Calculated properties

SnPbCa2O6 (P4/mmm) | PBEsol | E_form -1.9 eV per atom
HfSnS4 (Cmmm), at 1.5 GPa | RPBE | density of states within about 0.2 eV of the Fermi energy 0.060 states/eV per atom
CaMgO2 (R-3m), (11-20)-plane biaxial strain: -1% | rigid-ion Morse (force field) | mean atomic volume 11 A^3/atom
ordered Sb2Se1.5Te1.5 (Pmn2_1), (010)-plane biaxial strain: +1% | PBE+D3(BJ) | theoretical minimum direct band gap 0.458 eV